DFT results

Compound, Symmetry, System, Method, Remark, Isotropic hyperfine constant a(²⁹Si) [MHz], Anisotropic part b of the silicon-29 hyperfine interaction (where A∥ = a + 2b) [MHz]
beta-Si3N4, P63/m, "Rh on Si's site, charge -1, spin 1, about C1 symmetry, nucleus: Si with 4 N at 1.66 to 1.75 Å, 3.07 Å from the atom with the most spin", HSE, the isotropic part lacks core polarization, -7.87, -0.72
4H-carborundum, -, "nearest-neighbor Ti_Si–O_C pair, 4H polytype, charge -1, spin 1/2, on the hexagonal site of C and the quasi-cubic site of Si, about Cs symmetry, nucleus: Si with 4 C at 1.84 to 1.89 Å, 3.32 Å from the atom with the most spin, mean of 2 alike", r2SCAN on HSE06 geometries, the isotropic part lacks core polarization, -22.8, -1.53
diamond cubic elemental silicon, -, "nearest-neighbor Li_i–Zn_Si pair, charge 0, spin 1/2, about C1 symmetry, nucleus: Si with 3 Si at 2.33 to 2.37 Å, 1 Zn at 2.45 Å and 1 Li at 2.65 Å, 3.85 Å from the atom with the most spin", DD-PBE0 on HSE06 geometries, probably depends on the cell's size; the isotropic part lacks core polarization, -29.1, -11.4